Calculated properties

formula, symmetry, system, method, result, measured
CuDyS₂, P3m1, -, vdW-DF3-opt2, mass density 6.03 g/cm3; formation energy with respect to competing phases 27 meV per atom, -
Hf(AsO4)Cl, C2/c, -, r²SCAN, E_form -2.3 eV atom⁻¹, -
BaZnO2, P3121, -, r²SCAN, shear elastic modulus 36 GPa; Young's modulus 96 GPa, -
VBe₂N₃, Cmc2₁, compare: mixture, BEEF-vdW, BEEF-vdW formation energy -0.861 eV atom⁻¹; BEEF-vdW ensemble spread in E_form 0.255 eV atom⁻¹; uncertainty in the energy above the competing-phase mixture 96 meV per atom; ensemble probability of stability against decomposition into its competing phases 26 %, -
BeZnCuSe₃, Cc, -, r²SCAN, cell volume per atom 20 A^3/atom, -
chalcopyrite ZnGeP2, I-42d, -, r²SCAN, mass density 4.17 g/cm3; formation energy with respect to competing phases -40 meV per atom; cohesive energy E_c 3.32 eV atom⁻¹, density = 4.17 g/cm³ (chalcopyrite)
Ca₅S₄Br₂, P3̄m1, -, HSE, calculated energy gap 3.7 eV, -
RbCsBr₂, R3̄m, -, GGA-PBE, net magnetization 0.0 μ_B/atom, -